DFT results

According to r²SCAN, chlorine impurity at the CSL Σ9 (221)[1-10] symmetric tilt boundary in fcc iridium (solute coverage of one atom per 0.89 nm²) (remark: this method missed its lab check) has a segregation energy from a substitutional site in bulk Ir (negative if bound) (most stable site) of -1.86 eV.